| crystal | system | method | remark | result |
|---|---|---|---|---|
| dissociation of adsorbed MoO2(NH)Cl2 into adsorbed MoO2(NH)Cl and Cl on Mo/N-terminated β-Mo2N(001) | - | r²SCAN+rVV10//rev-vdW-DF2 | this method puts whole depositions too far uphill; the program warned about an electronic state | ΔE of reaction with adsorbates at infinite separation -1.31 eV |
| amorphous Zr2Al2O7 | reaction Zr-O + HF → Zr-F + H-O of one molecule with one Zr-O bond, at one 2.28 Å bond picked as typical, with the attacked Zr bonded to 8 O, and the leaving O to 2 Al and 2 Zr at angles of 99°, 102° and 135° to the bond | r²SCAN on r²SCAN+rVV10 geometries | the same calculation in r2SCAN+rVV10 missed its lab check on reaction energies; a learned potential made the glass; other bonds change too; the search is unsure in glasses with a metal; the molecule falls apart with no barrier; the attacked bond doesn't fully break | energy of reaction from the separated gas molecule and glass, negative when energetically favored 0.60 eV |
| hydroxylated α-Al2O3(0001) surface (15.3 bridging OH nm⁻²) | reaction O-H* + O-ZrCl3* → (O)2ZrCl2* + HCl (later ligand exchange; following O-H* + ZrCl4 → O-ZrCl3* + HCl; the grafted Zr is bonded to one O and two OH of the surface), A = 1.37 nm² per surface cell | ωB97M-V//r²SCAN+rVV10 | not checked against measurements; other bonds change too | energy of reaction to the separated products 2.04 eV; reaction energy ΔE before by-product desorption, products adsorbed 1.38 eV; ΔE_des of the gaseous product 0.66 eV |
| elementary step cyclo[CH2CH2CHCHCH]* → c-C5H6* + H* on Al3Sc(111) (Al/Sc termination) | - | optB88-vdW//rev-vdW-DF2 | not checked against measurements | ΔE of reaction with adsorbates at infinite separation -0.18 eV |
| reaction Mo(PhMe)* + O* → Mo(cyclo[C(CH2)CHCHCHCHCH])* + OH* on Mo(110) | - | optB88-vdW//rev-vdW-DF2 | this method puts whole depositions too far uphill | ΔE of reaction with adsorbates at infinite separation 0.47 eV |
| reaction Ti(cyclo[CCHCHCHCH])* → Ti* + cyclo[CCHCHCHCH]* on Al-terminated γ-TiAl(110) | - | RPBE//rev-vdW-DF2 | this method puts whole depositions too far uphill | ΔE of reaction with adsorbates at infinite separation 2.14 eV |
| *CH2C(CH2)O → *CH2C(CH)O + *H over Pt(111) | - | RPBE//rev-vdW-DF2 | not checked against measurements | ΔE of reaction with adsorbates at infinite separation 0.17 eV |
| amorphous SiO2 with 4.1 OH per nm² | reaction [C2F3O2]* + Mo(CO)6 → [C2F3O2]Mo(CO)5* + CO at a full inhibitor layer of CF3COOH (bound by CF3COOH + OH* → C2O2F3* + H2O; 3.4 per nm²), 1.45 nm² cell | rev-vdW-DF2//r²SCAN+rVV10 | not checked against measurements; one patch of a glass that a learned potential made; the slab has a lower form | ΔE_r for forming the adsorbed products from the non-interacting reactants 0.63 eV; ΔE, separated reactants → separated products 0.73 eV |
| SiHOC(CH3)(CHC(CH3)(O))(a) fragmentation to acac(a) + SiH(a) on (110)-oriented CsCl-type RuSi with Ru and Si in the terminating layer | acac: acetylacetonate | rev-vdW-DF2 | not checked against measurements | ΔE of reaction with adsorbates at infinite separation 0.62 eV |
| amorphous TiO2 with 4.1×10¹⁴ OH/cm² | reaction O-H* + Mo(NtBu)2(NMe2)2 → O-Mo(NtBu)2(NMe2)* + HNMe2 (Mo(NtBu)2(NMe2)2 = bis(tert-butylimido)bis(dimethylamido)molybdenum), A = 1.46 nm² per cell | optB88-vdW//r²SCAN+rVV10 | not checked against measurements; one patch of a glass that a learned potential made | ΔE_r for forming the adsorbed products from the non-interacting reactants -2.63 eV; ΔE, separated reactants → separated products -0.97 eV; gaseous product desorption energy 1.66 eV |
| the reaction CH3CH* → CH2CH* + H* on Si-terminated CoSi2(111) | - | RPBE//rev-vdW-DF2 | not checked against measurements | ΔE of reaction with adsorbates at infinite separation 0.13 eV |
| the reaction Ru(Me-amd)2(CO)* → Ru(Me-amd)(CO)* + Me-amd* on Ru(10-11) | Me-amd: N,N'-dimethylacetamidinate | rev-vdW-DF2 | this method puts whole depositions too far uphill; close to its periodic image, so may depend on the cell's size | ΔE of reaction with adsorbates at infinite separation -0.58 eV |